Computed values

Crystal; Space group; Theory; Remark; Result
RhSbS; Pmn2₁; PET-MAD-S 1.6 (machine-learned potential); without LO-TO splitting; highest phonon wavenumber at q = 0 (without LO–TO splitting) 328 cm-1
La2PbHfO6; R3; TASK; -; electron effective mass 2.81 mₑ
CaLaSe₂; P4/mmm; PET-MAD-S 1.6 (machine-learned potential); -; lowest zone-center optical phonon frequency (negative if imaginary) 77.19 cm-1
CdZr₃Se; Cmcm; AM05; -; DOS within ~0.2 eV of EF 0.813 states/eV per atom